* orthorhombic Ga₂In₃P₅ (space group No. 44): DFT-LDA calculated band gap 0.8 eV
* monoclinic Al₅Sb₂P₂As (space group No. 5): MACE-MPA-0 (machine-learned potential) G_VRH 34.52 GPa, isotropic Young's modulus in the Voigt–Reuss–Hill (VRH) scheme 89.47 GPa, highest Gamma-point phonon wavenumber of the calculated cell 384.9 cm⁻¹, mixing energy relative to Al₅P₄As and Al₅Sb₄As in the I-4 structure 26.47 meV/atom
* m-hafnium oxide: DFT (PBE) (remark: doubtful: it includes the strain energy of another functional's geometry) ΔEf -3.6 eV per atom [experimental value: formation enthalpy -3.9547 eV/atom (monoclinic, 298 K)]
* rhombohedral ScSbSe₂Te (space group No. 160), two-dimensional structure, 2-layer stack: DFT-LDA (remark: doubtful) conduction band minimum below the vacuum level 5.8 eV